formula & symmetry & case & functional & remark & result \\
\hline
baddeleyite-type hafnium(IV) oxide & - & hafnium-site tantalum, charge 0, spin 1/2, about C1 symmetry, nucleus: Ta with 7 O at 2.01 to 2.22 Å, part of the defect and with the most spin & DD-PBE0 on HSE06 geometries & - & Voronoi spin population of the atom 0.681 electrons \\
ordered Hf$_{0.5}$Zr$_{0.5}$O$_2$ & Pc, No. 7 & hafnium-site iron, polar orthorhombic phase, Hf and Zr in alternate (001) planes, charge -1, spin 5/2, about C1 symmetry, nucleus: Fe with 6 O at 1.97 to 2.23 Å, part of the defect and with the most spin & DFT-HSE06 & - & Voronoi spin population of the atom 4.315 electrons; PAW-sphere s spin population of the atom 0.014 electrons; p-orbital spin population in the atom's PAW sphere 0.022 electrons; atomic d spin population ρ$_d$ (PAW sphere) 4.227 electrons \\
sinoite (disilicon dinitride oxide) & - & silicon-site boron, charge +1, spin 1, about C1 symmetry, nucleus: Si with 1 O at 1.61 Å and 3 N at 1.70 to 1.82 Å, 3.4 Å from the atom with the most spin, mean of 2 alike & PBEsol on HSE06 geometries & - & Voronoi spin population of the atom -0.002 electrons \\
4H-carborundum & - & silicon-site germanium paired with a missing carbon atom, 4H polytype, charge +1, spin 1/2, on the hexagonal site of Si and the quasi-cubic site of C, about Cs symmetry, nucleus: Si with 3 C at 1.84 to 1.89 Å, 3.27 Å from the atom with the most spin & DFT-HSE06 & - & Voronoi spin population of the atom 0.126 electrons; PAW-sphere s spin population of the atom 0.010 electrons; p-orbital spin population in the atom's PAW sphere 0.037 electrons; atomic d spin population ρ$_d$ (PAW sphere) 0.007 electrons \\
Si (elemental silicon) & - & interstitial tungsten atom, charge +1, spin 1/2, about C3v symmetry, nucleus: Si with 4 Si at 2.34 to 2.38 Å and 1 W at 2.50 Å, 2.5 Å from the atom with the most spin & DD-PBE0 on HSE06 geometries & sensitive to the k-mesh & Voronoi spin population of the atom 0.019 electrons \\
quartz (silicon(IV) oxide) & P3$_2$21, No. 154 & silicon-site iron, charge 0, spin 2, about C2 symmetry, nucleus: Si with 4 O at 1.60 to 1.62 Å, 3.2 Å from the atom with the most spin, mean of 2 alike & DFT-HSE06 & - & Voronoi spin population of the atom 0.014 electrons; PAW-sphere s spin population of the atom 0.004 electrons; p-orbital spin population in the atom's PAW sphere 0.007 electrons; atomic d spin population ρ$_d$ (PAW sphere) 0.004 electrons \\
β-trisilicon tetranitride & - & silicon-site arsenic, charge 0, spin 1/2, about Cs symmetry, nucleus: Si with 4 N at 1.73 Å, 3.13 Å from the atom with the most spin & r2SCAN on HSE06 geometries & this charge is never the stable one & Voronoi spin population of the atom 0.008 electrons \\
zincblende Si$_{0.5}$Ge$_{0.5}$ & - & interstitial hydrogen atom, an ordered alloy, charge 0, spin 1/2, about C3v symmetry, nucleus: Ge with 4 Si at 2.38 to 2.41 Å and 1 H at 2.69 Å, 3.86 Å from the atom with the most spin, mean of 3 alike & r2SCAN on HSE06 geometries & this charge is never the stable one; probably depends on the cell's size; sensitive to the k-mesh & Voronoi spin population of the atom 0.018 electrons \\
AlN (aluminium nitride) & - & nitrogen-site oxygen paired with a missing aluminum atom, charge +1, spin 3/2, about Cs symmetry, nucleus: Al with 4 N at 1.87 to 1.88 Å, 1.88 Å from the atom with the most spin, mean of 2 alike, the higher in isotropic coupling's size of 2 such & r2SCAN on HSE06 geometries & a state with opposed spins is lower; the ground state is unsure & Voronoi spin population of the atom -0.001 electrons \\
GaAs (gallium monoarsenide) & - & missing gallium atom, charge -2, spin 1/2, about C3v symmetry, nucleus: Ga with 4 As at 2.43 to 2.48 Å, 4.61 Å from the atom with the most spin, mean of 6 alike & DFT-HSE06 & sensitive to the k-mesh & Voronoi spin population of the atom 0.000 electrons \\
HfSiO4 & I41/amd & N on O's site next to interstitial H, charge -1, spin 1/2, about C1 symmetry, nucleus: Hf with 8 O at 2.18 to 2.31 Å, with the most spin & PBEsol on HSE06 geometries & this charge is never the stable one; not a gapped ground state in this method & Voronoi spin population of the atom 0.379 electrons \\
ZrSiO4 & I41/amd & N on O's site, charge 0, spin 1/2, about Cs symmetry, nucleus: Si with 3 O at 1.62 Å and 1 N at 1.71 Å, 1.71 Å from the atom with the most spin & DD-PBE0 on HSE06 geometries & - & Voronoi spin population of the atom 0.014 electrons \\